Calculated properties

r²SCAN predicts that Cu2 Li1 S4 V1 (No. 111) has a density of 3.13 g cm⁻³, an energy above the lowest-energy combination of other phases of 13 meV/atom and an atomisation energy per atom of 4.12 eV per atom. r²SCAN gives K5InB6O12 (C2) a volume per atom of 14.6 Å3/atom. PET-OMAD gives TaSb (P-6m2) a MLIP-predicted thermal pressure coefficient αK_T at 300 K of 2.71 MPa/K. r2SCAN+rVV10 predicts that Rb2 Sb2 Si1 (No. 72) has a static dielectric constant of 9.7.